{"compound": "Ti-Pd-Au compound TiPd₅Au₂", "space_group": "I4/mmm, No. 139", "method": "DFT-r2SCAN", "states at the Fermi level per eV per atom of its element (Ti 3d)": 1.10, "states at the Fermi level per eV per atom of its element (Pd 4d)": 0.20, "states at the Fermi level per eV per atom of its element (Au 5d)": 0.14}